According to r²SCAN ΔSCF on r²SCAN+rVV10 geometries, a surface O atom (bonded to 3 Hf; 2.7 Å below the adsorbate-free surface's top heavy atom; one of 2 alike) beside intact adsorbed CHF3 on clean monoclinic HfO₂(001) slab (coverage = 0.95/nm2) (remark: its lab check passed, but had no case like this; the surface is metastable, as it has a lower form; a bond of the surface opens) has a core-level O 1s binding energy (from the vacuum level of the adsorbate-free surface, calibrated to one measured line) of 535.96 eV, a core-level O 1s binding-energy shift (relative to the substrate's own line) of -0.08 eV, an initial-state part of the O 1s shift (relative to the substrate's own line) of -0.17 eV and a final-state (screening) part of the O 1s shift (relative to the substrate's own line) of 0.09 eV.